| compound | space group | system | functional | remark | highest zone-center phonon [cm⁻¹] |
|---|---|---|---|---|---|
| AsLaPRu₂ | I4mm | - | PBEsol | without LO-TO splitting | 356 |
| AlB2P3 | P3m1 | at 12 GPa | PET-OMAD-S (machine-learned potential) | without LO-TO splitting | 798 |
| Ti6Ga2C | P4/mmm | - | PBEsol | without LO-TO splitting | 724 |
| C₃Si₂Zr | Imm2 | +1.5% uniaxial strain along [010] | r2SCAN | without LO-TO splitting | 798 |
| Ag₂S₂Sr | I4/mmm | - | PET-OMAD-S+D3(BJ) (machine-learned potential) | without LO-TO splitting | 278 |
| As₂Cu₃W | P4̄m2 | - | PET-OMat-S (machine-learned potential) | without LO-TO splitting | 244 |
| AuCa₂P | Fm3̄m | - | SOGGA11 | without LO-TO splitting | 195 |
| NS | P2₁/c | at 6 GPa | rVV10 | without LO-TO splitting | 920 |
| AsGa₄N₂P | Pmm2 | - | PBEsol | without LO-TO splitting | 518 |
| BaI₆KRbSr | R3 | - | r2SCAN | without LO-TO splitting | 117 |
| Sc2HfIr2 | P-3m1 | +1.5% uniaxial strain along [11-20] | PBEsol | without LO-TO splitting | 257 |
| AtLa₃O₄ | P4/mmm | - | r2SCAN | without LO-TO splitting | 509 |
| PtS₆Se₂Sn₃ | P3m1 | -1.2% uniaxial strain along [11-20] | PET-OMat-S+D3(BJ) (machine-learned potential) | without LO-TO splitting | 352 |
| PtS₄Ti | P3̄m1 | - | HSE06+D3(BJ) | without LO-TO splitting | 403 |
| TlScF6 | R-3 | at 5 GPa | MACE-MPA-0 (machine-learned potential) | without LO-TO splitting | 571 |
| RhCu2Ga | P4/mmm | +2% uniaxial strain along [110] | HSE06 | without LO-TO splitting | 236 |